DFT results

- As₇Bi₂₄PdS₄₈ (P1, triclinic): r²SCAN+rVV10 bulk modulus 27 GPa